DFT results

1. antifluorite Mg2Si: LDA calculated smallest direct gap 2.010 eV; vs experimental value: smallest direct gap = 2.1 eV (fluorite, Γ15 to Γ1 transition, from optical spectra)
2. LiLu2O3H (space group Immm): PBEsol calculated smallest direct gap 3.299 eV
3. Rb2NaRhF6 (space group Fm-3m): HSE06 calculated smallest direct gap 4.522 eV
4. Mg2CdZn3O6 (space group P3m1): HSE06 calculated smallest direct gap 2.997 eV
5. Mg4SeTe3 (space group I-42m), -1.6% biaxial strain in the (001) plane: evGW@r2SCAN calculated smallest direct gap 4.024 eV
6. Ga3P2As (space group P3m1, No. 156), -2.25% (0001) biaxial strain: MS2 calculated smallest direct gap 1.699 eV
7. LaAlTe2 (space group Pm, No. 6), -2.4% axial strain in the [001] direction: LDA calculated smallest direct gap 0.365 eV
8. ThCdNAs (space group R-3m, No. 166), -0.75% axial strain in the [11-20] direction: revPBE0+SOC calculated smallest direct gap 1.735 eV, energy relative to the unstrained cell 0.468 meV/atom, uniaxial stress, positive in tension -0.942 GPa
9. Al3NP2 (space group Imm2, No. 44), under 10 GPa: r2SCAN calculated smallest direct gap 0.411 eV
10. Cu2CdSnSeTe3 (space group Cm, No. 8), +3% axial strain in the [010] direction: r2SCAN (remark: doubtful: the gap is so narrow that the bands may be crossed or inverted) calculated smallest direct gap 0.109 eV
11. NaInGeO4 (space group I-4, No. 82): SCAN0 calculated smallest direct gap 5.228 eV
12. CsLi2P (space group R-3m, No. 166): LMBJ calculated smallest direct gap 1.810 eV
13. Ca2Y2AgAuTe6 (space group Amm2), -1% biaxial strain in the (001) plane: HLE16 calculated smallest direct gap 1.268 eV
14. CaMg2P2 (space group P-3m1), -3.6% uniaxial strain along [0001]: PBEsol calculated smallest direct gap 2.198 eV
15. Zn4SSe3 (space group I-42m), +2% uniaxial strain along [001], other dimensions held: HSE06 calculated smallest direct gap 2.501 eV
16. N2H8AtCl (space group F-43m), at 1.5 GPa: DD-RSH-CAM calculated smallest direct gap 6.224 eV